Simulation summary

PET-MAD-S 1.6 (machine-learned potential) predicts that tetragonal NaLiHgTe₂ (#119) has a lowest ω_opt(Γ) (< 0 if imaginary) of 34.72 cm⁻¹.
DFT-r2SCAN predicts that tetragonal TaV₂Nb₂Si₁₀ (#139) has an a-axis lattice constant of 3.211 Å, a cell length c of 40.15 Å, a mass density of 6.011 g/cc, an average nearest-neighbour interatomic distance of 2.572 Å, a min. V–1NN distance of 2.549 Å and a longest V bond length in the first coordination shell of 2.595 Å.
DFT-HSE06 predicts that monoclinic CuHg₂InS₄ (#8) has a calculated min. direct gap of 0.682 eV.
vdW-DF3-opt2 gives SrPbGe2O6 (Fm-3m) (+1.5% uniaxial strain along [111], other dimensions held) an E_strain of 2.649 meV/atom and a σ (uniaxial, tension positive) of 5.176 GPa.
PBEsol+SOC gives monoclinic LuI₃O₉ (#14) (at the lattice parameters of EuI₃O₉) a calculated min. direct gap of 3.054 eV.
BEEF-vdW gives rhombohedral La₄Ag₂MgGa (#166) an average volume per atom of 29.2 A^3/atom.
SevenNet-0 (machine-learned potential) gives hexagonal Pd₆In₂SnSb (#187) a formation energy per atom of -0.48 eV per atom.
DFT-HSE06 predicts that rock-salt CdS (#225) (2.5 GPa) has a calculated Eg of 1.24 eV. Experimentally, CdS (wurtzite, zincblende) at ambient pressure has a band gap of 2.42 eV (300 K, direct).